Simulation summary

GGA-PBEsol run on Ni6Ge2Si (space group P-62m, no. 189) finished: resistivity at 300 K = 16.6 μΩ cm
GGA-PBEsol run on Ti3AgN (space group P63/mmc, no. 194) finished: resistivity at 300 K = 64.5 μΩ cm
GGA-PBEsol run on WNb2Si2 (space group P4/mbm, no. 127) finished: resistivity at 300 K = 36.1 μΩ cm
GGA-PBEsol run on PtPd (space group I41/amd, no. 141) finished: resistivity at 300 K = 12.6 μΩ cm